Computed values

monoclinic zirconia, complex of a C-for-O substitution and a C-for-O substitution (C<sub>O</sub>–C<sub>O</sub>), charge -1, spin 1/2, on the O site with 4 Zr at a mean 2.21 Å and the O site with 3 Zr at a mean 2.09 Å, about C1 symmetry, nucleus: Zr with 6 O at 2.03 to 2.51 Å and 1 C at 2.26 Å, 2.26 Å from the atom with the most spin; PBEsol on HSE06 geometries (remark: hardly checked against measurements for such a metal; this charge is never the stable one; the orbital term is left out, and may be large; the isotropic part lacks core polarization); axial ⁹¹Zr hyperfine coupling b (A∥ = a + 2b): 4.03 MHz
HZO (space group #7), complex of the O self-interstitial and a Si-for-Hf substitution (O<sub>i</sub>–Si<sub>Hf</sub>), polar orthorhombic phase, Hf and Zr in alternate (001) planes, charge +1, spin 1/2, about C1 symmetry, nucleus: Zr with 7 O at 2.03 to 2.31 Å, 2.91 Å from the atom with the most spin; PBEsol on HSE06 geometries (remark: this charge is never the stable one; the isotropic part lacks core polarization); axial ⁹¹Zr hyperfine coupling b (A∥ = a + 2b): -1.79 MHz